Calculated properties

Task: estimate the r²SCAN+rVV10 result for the etch step (*O)SiF3 + HF(g) + HF(g) → *OH + HF(g) + SiF4(g) (HF breaking the last Si-O back bond, with a second HF as the proton's relay; once the site has reacted with 2 HF) on α-quartz SiO2(10-10) with 7.6 × 10¹⁴ vicinal silanols cm⁻² (1.31 nm² cell).
Answer: ΔE_ZPE (coadsorption of both molecules, before reaction) 0.17 eV and zero-point vibrational energy (ZPVE) correction to the reaction energy, with reactants and products at infinite separation 0.08 eV

Q: What does rev-vdW-DF2 give for the reaction Ti(HN(CH3)2)(N(CH3)2)Cp(NH)* → Ti(N(CH3)2)Cp(NH)* + HN(CH3)2* on N/Ti-terminated TiN(100)?
A: The stretched Ti-N bond length in the TS geometry (bond breaking) is 3.27 angstrom, the imaginary frequency of the transition state (magnitude, rigid slab) is 54 cm⁻¹, the net Bader charge on the adsorbate in the activated complex is -0.39 e and the ZPVE correction to the forward barrier height is -0.02 eV.

Task: estimate the PBE0-D3(BJ)/SMD//B3LYP-D4 result for the cleavage of the Ge–Ge bond in GeH2(GeH3)-GeH3 (Ge cluster model) by F⁻ in aqueous solution (no further explicit waters, etchant at 1 mol/L, direct path with no adduct) (remark: this method missed its lab check; no saddle was found, so a constrained structure stands in for it; with so few waters the separated reactants lie too high, so the etchant seems too reactive).
Answer: Gibbs energy of the transition state relative to the separated reactants (Ge-F forms and Ge-Ge breaks, 25 °C) 68.4 kJ/mol

Q: What does HSE06 hybrid DFT give for vanadium (V, which isn't a vacancy) on Al's site in wurtzite AlN in P63mc (charge +1, spin 1/2, about Cs symmetry, nucleus: Al with 4 N at 1.88 to 1.93 Å, 3.13 Å from the atom with the most spin, mean of 2 alike) (remark: sensitive to the k-mesh; the isotropic part lacks core polarization)?
A: The isotropic component of the aluminum-27 hyperfine interaction is 9.72 MHz and the b(²⁷Al) = (A_∥ − A_iso)/2 is 1.17 MHz.

Q: What does PBE0-D3(BJ)//ωB97X-D3(BJ) give for the reaction of MoO2BrF with HF to form MoO2F2 and HBr in the gas phase (remark: the same calculation in ωB97M-V missed its lab check on transition metals' reaction enthalpies)?
A: The enthalpy of reaction at 298 K is 8.7 kJ/mol.

Task: estimate the r²SCAN molecular dynamics result for the recoil ejection of Cu from the surface of initially adsorbate-free Cu(111) slab with H added at an areal density of 4.6 nm⁻² (kick along the outward normal to the Cu atom, which has 9 Cu-Cu and 2 Cu-H bonds to the surface and lies 0.91 Å below the highest atom, 0.66 nm² cell at 0 K, one trajectory after a recoil of 5.359 eV).
Answer: local moment μ_Cu (within atomic spheres, t = 132.06 fs) 0.22 μB and local moment μ_Cu (within atomic spheres, t = 184.88 fs) 0.30 μB

Q: What does r2SCAN meta-GGA give for a free-standing wire, 1.34 nm across and running along [100], of intermetallic Os2Al3 in I4/mmm, no. 139 (32 atoms per repeat, as Al19Os13) (remark: magnetic here, unlike the bulk, perhaps spuriously; functionals differ widely on its moments; its moments gain little, and may vanish with more k-points)?
A: The largest local magnetic moment on any atom is 0.42 μB, the minimum atomic magnetic moment m_min (negative when opposite to the largest moment) is -0.20 μB and the summed site magnetic moments Σm_i per 32-atom cell is 0.82 μB.

Q: What does RPBE give for Pd segregant at the coincidence interface between Mo(110) and β-Si3N4(0001) (one solute atom per 1.05 nm², matched at 15:2 surface cells, rotated by 19.5°, Si3N4 strained by 3.6% and 1.5%) (remark: the same calculation in r2SCAN missed its lab check; an idealized interface, with no sites tried inside the Si3N4; the fracture surfaces are metastable; the parted face has a broken bond, near which the guest sits; includes a transfer of charge that parted faces wouldn't have)?
A: The effect of solute on work of separation, per solute atom, Rice-Wang (positive = cohesion-enhancing, negative = embrittling), Si3N4-side fracture surface carrying the solute is 0.37 eV.

Task: estimate the rev-vdW-DF2 result for F loss from NbF5* to give NbF4* and F* on the Si-terminated (10-12) facet of NbSi2 already carrying 7.8 Cl adatoms per nm² (1.53 nm² cell) (remark: this method missed its lab check on clean surfaces' barriers; the surface itself rearranges; the layer rearranges into a lower form than its reference; the layer has a lower arrangement that the search missed; counts from the reactant's rearranged layer).
Answer: E_a from the adsorbed reactant 0.48 eV

Q: What does r²SCAN on r²SCAN+rVV10 geometries give for intact adsorbed H2Se on amorphous HfO2 with a surface OH density of 6.7 nm⁻² (coverage 0.84 per nm²) (remark: one small patch, and a learned potential made the glass)?
A: The vacuum-level shift upon adsorption (vs. the adsorbate-free surface) is 0.01 eV.

Task: estimate the r²SCAN+rVV10 result for the band of the rock of CH3 bonded to In (the lower in wavenumber of 2 such; 3 modes per cell) at the reacting site after the step InMe3 → InMe2* + Me* on bare Ru(0001) surface (1.0 nm² cell) (remark: such values missed their lab check in r2SCAN+rVV10; the product may have lower forms).
Answer: intensity-weighted mean harmonic frequency 654 cm⁻¹ and ω_harm (D in place of H) 489 cm⁻¹

Task: estimate the HISS result for substitutional cadmium in Si (net spin 1 μB at charge -1 and 0 μB at charge -2) (remark: such values missed their lab check).
Answer: E_rel (q = -1, from the q = -2 geometry) 0.16 eV, Huang–Rhys factor for lattice relaxation after the charge-state change -2 → -1, evaluated in charge state -1 6.9, effective phonon energy at charge -1, -1/-2 configuration coordinate 23 meV, E_rel (q = -2, from the q = -1 geometry) 0.17 eV, Huang–Rhys factor for lattice relaxation after the charge-state change -1 → -2, evaluated in charge state -2 6.7 and effective phonon energy at charge -2, -1/-2 configuration coordinate 26 meV

Q: What does DD-RSH-CAM give for iridium at the dysprosium position in C-type Dy2O3 (on the 8a site with 6 O neighbours at a mean 2.28 Å) (remark: this charge state isn't settled)?
A: The nearest-neighbor Ir-O distance (charge state 0) is 2.12 angstrom, the distance of the Ir atom from the lattice site, charge 0 is 0.00 angstrom, the nearest-neighbor Ir-O distance (charge state -1) is 2.15 angstrom, the distance of the Ir atom from the lattice site, charge -1 is 0.00 angstrom, the nearest-neighbor Ir-O distance (charge state -3) is 1.97 angstrom and the distance of the Ir atom from the lattice site, charge -3 is 1.29 angstrom.

Q: What does DD-PBE0 on HSE06 geometries give for a pair made of an interstitial lithium atom and lithium at the gallium position in monoclinic Ga2O3 (charge 0, spin 1/2, on the Ga site with 4 O at a mean 1.84 Å, about C1 symmetry, nucleus: Ga with 4 O at 1.81 to 1.88 Å, 1.88 Å from the atom with the most spin) (remark: a lower, rearranged state exists; the isotropic part lacks core polarization)?
A: The isotropic hf interaction constant a of ⁶⁹Ga is -79.2 MHz and the ⁶⁹Ga anisotropic hyperfine parameter b (A∥ = a + 2b) is 1.41 MHz.

Q: What does r²SCAN+rVV10 give for Sr-site co-substituted SrZrO3 perovskite (1 Bi + 1 Na, 8-f.u. cell) (lowest arrangement found, stress-free, space group P1, pseudocubic axes a ≤ b ≤ c) (remark: not checked against measurements; functionals give different space groups; the cell is polar, so this may be a frozen ferroelectric's response; includes local shifts around the defects)?
A: The polarization P from ionic displacements and formal charges is 8.9 μC/cm².

Q: What does r²SCAN + a Boltzmann size-effect model give for intermetallic CaNiIn4 in Cmcm, no. 63 ((110) top surface, current in that plane and perpendicular to [001], single crystal with fully diffuse surfaces) (remark: not checked against measurements; its bulk resistivity comes from a calculation that missed its lab check)?
A: The square-wire resistivity at 295 K and 5 nm linewidth is 57.5 μΩ cm, the square-wire resistivity at 295 K and 10 nm linewidth is 39.4 μΩ cm and the square-wire resistivity at 295 K and 20 nm linewidth is 29.9 μΩ cm.

Task: estimate the harmonic transition-state theory on optB88-vdW//rev-vdW-DF2 result for the reaction Si2Cl6* → SiCl2SiCl3* + Cl* on Si-terminated C54-TiSi2(111) precovered with 3.7 CH3CH(CH3)O per nm² (1.36 nm² cell) (remark: the same calculation in rev-vdW-DF2 missed its lab check on clean surfaces' barriers; the surface itself rearranges; the barrier may be too low, as DFT didn't follow the whole path; may be too fast, as any rise to the separated fragments isn't counted).
Answer: lg(k_fwd/s⁻¹) at 200 °C 5.2, lg(k_fwd/s⁻¹) at 300 °C 6.6, lg(k_fwd/s⁻¹) at 400 °C 7.6 and log10 of the reactive sticking probability at 300 °C, assuming no blocking by the layer -3.7

Task: estimate the r2SCAN meta-GGA result for ScN (scandium nitride) in Fm-3m, no. 225 (in tension along [110], other stresses relaxed) (remark: not checked against measurements; in r2SCAN an instability sets in before the peak).
Answer: engineering strain corresponding to the ideal tensile strength 30 %

Task: estimate the optB86b-vdW result for a bilayer of H-WSTe (S-W-Te from the bottom) in AbA AcA stacking (sites lettered from the bottom, anions in capitals) (remark: not checked against measurements; rough, as the gap is nearly or fully closed; sensitive to the choice of valence shells).
Answer: relative stacking energy (AbA BaB set to zero) 79.91 meV per unit cell and distance from the top atomic plane of the lower layer to the bottom atomic plane of the upper layer 3.820 angstrom

Task: estimate the one-shot HSE06 on r²SCAN+rVV10 orbitals and geometries result for a free-standing (110) film of 6 cation layers cut from rutile (P42/mnm) TiO2 (2×1 cell, bare, doped with 1 Si for Ti per 38 Å² cell, dopants in the middle layers) (remark: not checked against measurements).
Answer: solution energy (taking up α-cristobalite and giving off rutile TiO2) 1.412 eV per Si

Task: estimate the r2SCAN meta-GGA result for (100) cleavage through a layer of substitutional Mn on Mo sites in Mo in Im-3m, no. 229 (2.52 Mn per nm² or 1 per 4 primitive cells of the plane, neutral cell, cut between atomic planes 1.58 Å apart) (remark: r2SCAN probably overstates the clean faces' magnetism).
Answer: ideal work of separation (rigid, fully separated) 6.894 J m-2

Task: estimate the binary-encounter-Bethe (BEB) theory on G0W0 levels//ωB97X-D3(BJ) result for gaseous Mo(OMe)4 (name: tetramethoxomolybdenum) (remark: not checked against measurements; a ground state's spin is unsure).
Answer: 50 eV total electron ionisation (EI) cross-section 24.0 Å², 70 eV total electron ionisation (EI) cross-section 25.8 Å², 100 eV total electron ionisation (EI) cross-section 25.5 Å², 200 eV total electron ionisation (EI) cross-section 20.9 Å², 500 eV total electron ionisation (EI) cross-section 12.5 Å² and 1000 eV total electron ionisation (EI) cross-section 7.68 Å²

Q: What does r2SCAN meta-GGA give for interstitial H near Si3N4 on polar Al0.25Ga0.75N faces (5.7 Å into the amorphous Si3N4 from interface 2, the N face, (000-1), of Al0.25Ga0.75N against Si3N4, bonded to 1 N at charge +1, bonded to 1 Si at charge -1) (remark: one site in one model; one charge is only metastable; its rebonding leaves an atom further out short of a bond; the defect moves or rebonds away from this site; the H stays a proton, with its electrons on the stack's own atoms; its depth differs with its charge; the same calculation in HSE06 missed its lab check)?
A: The 0/-1 CTL relative to the Al0.25Ga0.75N VBM is 0.29 eV.

Task: estimate the r2SCAN meta-GGA result for an additional Ta atom in F-doped silica glass (SiOF) with 7% F (charge +1, mean over cells) (remark: not checked against measurements; the glass is a bond-switching model; a saddle is unconfirmed; a lower path may be missing; an electronic state is unsure).
Answer: barrier for 10 Å migration out of its deepest site 3.59 eV

Task: estimate the DFT (PBEsol) result for the band of the antisymmetric C-H stretch of CH2 bonded to C and Ru (2 modes per cell) at the reacting site after the step Ru(dmbd)(CO)3 → Ru(dmbd)(CO)2* + CO (dmbd = 2,3-dimethylbutadiene) on hydroxylated α-Al2O3(0001) (15.3 bridging OH/nm²) (1.4 nm² cell) (remark: such values missed their lab check in r2SCAN+rVV10; the product may have lower forms).
Answer: intensity-weighted mean harmonic frequency 3079 cm⁻¹

Task: estimate the ωB97M-V/SMD//B3LYP-D4 result for the first intermediate in the aqueous cleavage of the B-O bond of BF2-OSi(OH)3 (a cluster model of borosilicate glass) by H2F3⁻ (3 further explicit waters, etchant at 1 mol/L, associative path; at this point: adduct).
Answer: WBI(B–O_leaving) 0.80, IAO charge on the central B atom 1.01 e and intrinsic atomic orbital (IAO) charge of the departing oxygen -0.92 e

Task: estimate the LAK on r²SCAN geometries result for the F-43m phase of ZnTe with As-for-Te substitution at 6.25% of the Te positions (doping level 1.1×10²¹ cm⁻³) (periodic array of neutral dopants, at the undoped r2SCAN+rVV10 lattice, no spin-orbit coupling) (remark: the same calculation in HSE06 missed its lab check).
Answer: energy upshift ΔE of the fundamental absorption edge 0.334 eV, free-hole optical mass m_opt 0.552 m_e and intraband plasma frequency 1.67 eV

Task: estimate the r2SCAN meta-GGA result for a free-standing wire, 0.94 nm across and running along [111], of OsSi (osmium silicide) in Pm-3m, no. 221 (28 atoms per repeat, as Os14Si14, 300 K, current along the wire) (remark: not checked against measurements).
Answer: conductance in the ballistic limit 6.52 G₀, ballistic electrical conductance divided by cross-section area 0.723 ×10¹⁵ S/m², ballistic conductance per area normalized to the bulk value 1.54 and conductivity relative to bulk at the same constant relaxation time 0.494

Q: What does r²SCAN+rVV10//rev-vdW-DF2 give for the loss of one H atom from adsorbed CH3CH(CH3)NCHCNC(CH3)CH3 to the Co/Si-terminated CoSi2(110) surface, leaving CH3CH(CH2)NCHCNC(CH3)CH3* and H* (remark: the same calculation in rev-vdW-DF2 missed its lab check)?
A: The E_a from the adsorbed reactant is 0.83 eV.

Q: What does r²SCAN-D4/SMD//B3LYP-D4 give for the aqueous HF + Sn(OH)3(OSnF2(OH)) reaction that gives SnF3(OH) + Sn(OH)4 (undissociated molecules at 1 mol/L in pure water, no explicit solvent) (remark: checked against only a few measurements; the continuum hydrates HF too weakly)?
A: The reaction free energy at 25 °C is -25.1 kJ/mol.

Task: estimate the DD-PBE0 on HSE06 geometries result for palladium at the titanium position in antiferrodistortive SrTiO3 (charge -1, spin 1/2, about C1 symmetry, nucleus: Ti with 6 O at 1.80 to 2.06 Å, 3.91 Å from the atom with the most spin) (remark: some of the distortion may be the host's own).
Answer: Voronoi spin population of the atom 0.032 electrons

Q: What does r²SCAN+rVV10 give for one H2 molecule in amorphous GeSe2 (at one cell's lowest site, centred 3.24 Å from the nearest atom of the undisturbed glass, closest contact H to Se 3.01 Å) (remark: not checked against measurements; a learned potential made the glass)?
A: The gas insertion energy E_ins (w.r.t. the free gas, negative for binding) is -0.12 eV and the zero-point vibrational energy (ZPVE) correction to the solution energy is 0.06 eV.